DFT results

With r2SCAN shifted to the HSE06 gap, we obtain for Ba4Nb2WO12 in R3m an onset of direct absorption at 1 per μm of 4.41 eV, a computed onset above band gap of 0.24 eV, an onset of direct absorption at 10 per μm of 4.73 eV, a direct absorption at 589 nm of 0.00 per μm and an efficiency of an ideal solar cell 0.5 μm thick by direct absorption of 0.0 %.
With r2SCAN+rVV10 shifted to the HSE06 gap, we obtain for Cs2PbIBrCl2 in I4mm, no. 107 an onset of direct absorption at 1 per μm of 3.19 eV, a computed onset above band gap of 0.01 eV, an onset of direct absorption at 10 per μm of 4.19 eV, a direct absorption at 589 nm of 0.00 per μm and an efficiency of an ideal solar cell 0.5 μm thick by direct absorption of 2.8 %.
With r2SCAN shifted to the HSE06 gap, we obtain for SrAg2ZnF8 in P-1, no. 2 an onset of direct absorption at 1 per μm of 2.91 eV, a computed onset above band gap of 0.01 eV, an onset of direct absorption at 10 per μm of 3.08 eV, a direct absorption at 589 nm of 0.00 per μm and an efficiency of an ideal solar cell 0.5 μm thick by direct absorption of 5.7 %.
Calculations on AcSiBO5 in P3121, no. 152 with r2SCAN shifted to the HSE06 gap yield an onset of direct absorption at 1 per μm of 7.75 eV, a computed onset above band gap of 0.79 eV, an onset of direct absorption at 10 per μm of 8.51 eV, a direct absorption at 589 nm of 0.00 per μm and an efficiency of an ideal solar cell 0.5 μm thick by direct absorption of 0.0 %.